Calculated properties

r2SCAN+rVV10 gives the band of the bend of CH bonded to two C (mixed with the C-C stretch of CH bonded to two C; the 3rd highest in wavenumber of 7 such; 2 modes per cell) at the reacting site after the step Si-H* + CoCp2 → Si-C5H5* + CoH(C5H5) on H/Si(100)-(2×1) at 1 ML coverage (one H on each dimerized Si) (computational cell 1.2 nm² in area) (remark: the product may have lower forms) a harmonic vibrational frequency (intensity-weighted average) of 1103 1/cm.

rev-vdW-DF2 gives the band of the bend of OH bonded to Si (mixed with the Si-O stretch of OH bonded to Si; motion of the slab's own bonds; the 3rd highest in wavenumber of 3 such; one mode per cell) at the reacting site after the step O-H* + Mo(NtBu)2(NMe2)2 → O-Mo(NtBu)2(NMe2)* + HNMe2 on hydroxylated (101) face of α-cristobalite SiO2 with 4.9 OH nm⁻² present as single silanols (computational cell 1.6 nm² in area) (remark: such values missed their lab check in r2SCAN+rVV10; the product may have lower forms) a wave number (harmonic) of 865 1/cm.

rev-vdW-DF2 gives the band of the torsion of OH bonded to Hf (one mode per cell) at the reacting site before the step O-H* + MoO2Cl2 → O-MoO2Cl* + HCl on amorphous HfO2 with 6.7 OH per nm² (1.2 nm² cell) (remark: such values missed their lab check in r2SCAN+rVV10; one small patch, and a learned potential made the glass) a wave number (harmonic) of 670 1/cm.

r2SCAN predicts that the complex formed by magnesium incorporated on the aluminum sublattice and nitrogen incorporated on the oxygen sublattice in theta-Al2O3 (charge +1, at a 3-fold site of O, C1 symmetry, local vibrational mode: the only one, mainly a stretch of O-N) (remark: its lab check passed, but had no case like this) has a wave number within the harmonic approximation of 1022 1/cm, a harmonic vibrational frequency with the defect's ¹⁴N replaced by ¹⁵N of 1004 1/cm and a harmonic wavenumber after ¹⁶O → ¹⁸O isotopic substitution of one oxygen atom 1.40 Å from the defect's nitrogen of 999 1/cm.

r2SCAN predicts that the complex formed by nitrogen incorporated on the oxygen sublattice and silicon incorporated on the hafnium sublattice in HfZrO4 (#7) (polar orthorhombic phase, Hf and Zr in alternate (001) planes, charge +2, at a 4-fold site of O, C1 symmetry, local vibrational mode: the 4th highest of 4) (remark: its lab check passed, but had no case like this) has a wave number within the harmonic approximation of 831 1/cm, a harmonic vibrational frequency with the defect's ¹⁴N replaced by ¹⁵N of 831 1/cm and a harmonic LVM frequency ω with ³⁰Si instead of ²⁸Si as the defect Si atom of 827 1/cm.

PBEsol predicts that the band of the umbrella of CH3 bonded to Ru (one mode per cell) at the reacting site after the step InMe3 → InMe2* + Me* on Ru(0001), with a quarter layer of O in hcp hollows (2×2) (1.0 nm² cell) (remark: such values missed their lab check in r2SCAN+rVV10; another conformer than in r2SCAN+rVV10; the product may have lower forms) has a wave number (harmonic) of 1019 1/cm.

RPBE at r2SCAN's lattice gives the complex formed by the germanium vacancy and an interstitial hydrogen atom in rutile GeO2 (#136) (charge -3, Cs symmetry, local vibrational mode: the highest of 2, mainly a stretch of O-H) a wave number within the harmonic approximation of 3280 1/cm.

rev-vdW-DF2 predicts that the band of the antisymmetric C-H stretch of CH2 bonded to C and N (mixed with the C-H stretch of CH3 bonded to N; 2 modes per cell) at the reacting site after the step N-Hf(NH2)(NEtMe)2* + NH3 → N-Hf(NH2)2(NEtMe)* + HNEtMe (earlier: Hf(NEtMe)4 binds at N-H and loses NEtMe as HNEtMe, then NH3 replaces the grafted group's NEtMe with NH2, releasing HNEtMe) on β-Si3N4(0001) with 6.0 NH2 and 6.0 NH per nm² (1.5 nm² cell) (remark: such values missed their lab check in r2SCAN+rVV10; the product may have lower forms) has a harmonic vibrational frequency (intensity-weighted average) of 2818 1/cm.

PBEsol at r2SCAN's lattice gives the complex formed by magnesium incorporated on the gallium sublattice and oxygen incorporated on the arsenic sublattice in GaAs (charge 0, Cs symmetry, local vibrational mode: the highest of 4, shared by the defect's Mg and O) a harmonic wavenumber for a supercell of 64 lattice sites with single-k-point sampling of 477 1/cm.

RPBE at r2SCAN's lattice gives the complex formed by silicon incorporated on the lanthanum sublattice and an interstitial hydrogen atom in A-type La2O3 (charge 0, Cs symmetry, local vibrational mode: the 3rd highest of 7, shared by the defect's H and Si) (remark: its lab check passed, but had no case like this) a harmonic wavenumber for a supercell of 70 lattice sites with single-k-point sampling of 846 1/cm.

r2SCAN predicts that Si on In's site next to interstitial O in bixbyite In2O3 (Ia-3) (charge +1, C1 symmetry, local vibrational mode: the 2nd highest of 5 found about its light atoms, mainly a stretch of O-Si) (remark: its lab check passed, but had no case like this) has a wave number within the harmonic approximation of 790 1/cm, a harmonic LVM frequency ω with ³⁰Si instead of ²⁸Si as the defect Si atom of 784 1/cm and a harmonic wavenumber after ¹⁶O → ¹⁸O isotopic substitution of one oxygen atom 1.70 Å from the defect's silicon of 762 1/cm.

PBEsol at r2SCAN's lattice gives Na on Ca's site next to O on F's site in CaF2 (Fm-3m) (charge +2, Cs symmetry, local vibrational mode: the highest of 2, mainly a stretch of F-O) (remark: the structure may be metastable in r2SCAN; the structure changed as it relaxed) a harmonic wavenumber for a supercell of 72 lattice sites with single-k-point sampling of 868 1/cm.

PBEsol at r2SCAN's lattice gives the complex formed by boron incorporated on the silicon sublattice and magnesium incorporated on the silicon sublattice in 4H-SiC (4H polytype, charge -2, C1 symmetry, local vibrational mode: the 2nd highest of 3, in a phonon gap) (remark: its lab check passed, but had no case like this) a wave number within the harmonic approximation of 687 1/cm.

PBEsol predicts that the band of the skeletal bend at SiH2 bonded to N and O (mixed with the skeletal bend at N bonded to two C and Si; N-Si stretch of SiH2 bonded to N and O; one mode per cell) at the reacting site before the step O-H* + O-SiH2(NEt2)* → (O)2SiH2* + HNEt2 (earlier: SiH2(NEt2)2 binds at O-H and loses NEt2 as HNEt2) on amorphous InGaZnO4 surface with 6.9 OH groups per nm² (computational cell 1.2 nm² in area) (remark: such values missed their lab check in r2SCAN+rVV10; one small patch, and a learned potential made the glass) has a wave number (harmonic) of 397 1/cm.

rev-vdW-DF2 predicts that the band of the rock of CH2 bonded to C and Ir (mixed with the rock of CH3 bonded to C; 2 modes per cell) at the reacting site after the step ZnEt* → Zn* + Et* (earlier: ZnEt2 dissociates at its bond to Et) on clean Ir(111) (computational cell 1.0 nm² in area) (remark: such values missed their lab check in r2SCAN+rVV10; the product may have lower forms) has a harmonic vibrational frequency (intensity-weighted average) of 640 1/cm.